First-principles data

crystal & symmetry & system & functional & volume [Å³/atom] \\
\hline
Na$_{3}$NbO$_{8}$ & #121 & - & MACE-MPA-0 (machine-learned potential) & 13.5 \\
W3MoO12 & I4mm & -0.8% uniaxial strain along [001] & PET-OMat-S (machine-learned potential) & 14.2 \\
In2Ga3N5 & R-3m & - & DFT (PBEsol) & 10.7 \\
Hf$_{2}$Nb$_{2}$Mo$_{2}$C$_{5}$ & #8 & +1.6% isotropic strain within the (001) plane & DFT (PBEsol) & 12.3 \\